Simulation summary

Q: What does r²SCAN+rVV10 give for GaYTe$_2$ (No. 166)?
A: The average Bader volume of Y is 16.6 Å3, the average Bader volume of Ga is 22.5 Å3 and the average Bader volume of Te is 41.7 Å3.

Q: What does r²SCAN give for Au$_2$IrMg$_5$ (No. 55)?
A: The unscreened intraband plasma energy is 4.54 eV, the minimum unscreened ħω_p over polarizations is 4.01 eV, the energy of the lowest-lying plasmon is 11.12 eV, the −Re(ε)/Im(ε) at a wavelength of 633 nm is 0.62, the absorptance averaged over the solar spectrum in the opaque limit is 29 % and the visible light transmittance of a 10 nm film is 22 %.

Q: What does r²SCAN give for Ta4VMo5 (P4/mmm)?
A: The Ta 5d orbital occupancy per atom is 3.9, the barycentre of the filled part of the Ta 5d band referenced to the Fermi energy is -2.10 eV, the V 3d orbital occupancy per atom is 3.8, the barycentre of the filled part of the V 3d band referenced to the Fermi energy is -1.43 eV, the Mo 4d orbital occupancy per atom is 5.3 and the barycentre of the filled part of the Mo 4d band referenced to the Fermi energy is -2.00 eV.

Task: estimate the r²SCAN shifted to the HSE06 gap result for NbAcO$_4$ (No. 88).
Answer: refractive index n (λ → ∞) 2.00, high-frequency dielectric constant ε$_∞$ 4.00, real refractive index (589 nm) 2.04, Δn (long-wavelength limit) 0.049, birefringence value (Δn) at λ = 589 nm 0.053 and constringence 41

Task: estimate the r²SCAN result for KO$_4$H$_4$F (No. 61).
Answer: K-site V$_{zz}$ 0.75 ×10²¹ V/m², asymmetry parameter of the electric field gradient at K 0.40, modulus of the potassium nuclear quadrupole coupling e²Qq/h 1.10 MHz, highest pure quadrupole resonance frequency of potassium 0.564 MHz, F-site V$_{zz}$ -4.34 ×10²¹ V/m² and asymmetry parameter of the electric field gradient at F 0.85

Q: What does r²SCAN give for Ho<sub>2</sub>CuGe<sub>4</sub>O<sub>12</sub> (P-1, #2)?
A: The average electron effective mass is 8.40 m0.

Task: estimate the r²SCAN shifted to the HSE06 gap result for Zn$_4$TeSe$_2$S (No. 121).
Answer: refractive index perpendicular to the c axis at 589 nm 2.68 and c-axis refractive index at 589 nm 2.69

Task: estimate the r²SCAN result for Cr$_2$Ba$_2$CsH$_{11}$ (No. 139).
Answer: E$_{hull}$ 0.0 meV per atom, cohesive energy (E$_{coh}$) 2.73 eV/atom and volumetric mass density 3.46 g/cm3

Q: What does r²SCAN give for Al$_3$AgLa$_4$ (No. 123)?
A: The imaginary part of the interband dielectric function at 3 eV is 10 and the imaginary part of the interband dielectric function at 5 eV is 4.5.

Q: What does r²SCAN give for V4Fe3Ru (P4/mmm)?
A: The real permittivity ε′ at 633 nm is 5.7 and the ε$_2$ at 633 nm is 21.

Task: estimate the r²SCAN+rVV10 result for Fr2RbTaTe4 (I-42m).
Answer: Rb 4p orbital occupancy per atom 6.0, occupied Rb 4p band centre relative to the VBM -10.98 eV, Ta 5d orbital occupancy per atom 3.7, occupied Ta 5d band centre relative to the VBM -1.65 eV, Te 5s orbital occupancy per atom 1.8 and occupied Te 5s band centre relative to the VBM -9.80 eV

Q: What does r²SCAN give for Ga$_{12}$PdSc$_4$ (No. 229)?
A: The reflectivity at 450 nm is 60 %, the reflectivity at 550 nm is 59 %, the reflectivity at 633 nm is 61 % and the reflectivity at 650 nm is 61 %.

Q: What does r²SCAN+rVV10 give for C$_6$H$_{14}$F$_2$MoN$_2$O$_4$ (No. 15)?
A: The average Bader volume of N is 11.3 Å3, the average Bader volume of H is 5.8 Å3, the average Bader volume of Mo is 9.0 Å3, the average Bader volume of C is 8.4 Å3, the average Bader volume of O is 16.3 Å3 and the average Bader volume of F is 15.6 Å3.

Q: What does r²SCAN give for Pu$_2$Li$_6$O$_7$ (No. 2)?
A: The shortest Li–O bond length is 1.89 Å and the shortest Pu–O bond length is 2.13 Å.

Q: What does r²SCAN give for Sc2Ag2Al (Cmmm)?
A: The Sc 3d orbital occupancy per atom is 1.9, the barycentre of the filled part of the Sc 3d band referenced to the Fermi energy is -1.67 eV, the Ag 4d orbital occupancy per atom is 9.8, the barycentre of the filled part of the Ag 4d band referenced to the Fermi energy is -5.43 eV, the Al 3p orbital occupancy per atom is 2.7 and the barycentre of the filled part of the Al 3p band referenced to the Fermi energy is -2.41 eV.

Task: estimate the r²SCAN result for SrIrAl4Si2 (P4/mmm).
Answer: reflection dip wavelength λ$_{dip}$ 420 nm and reflectance at the dip 46 %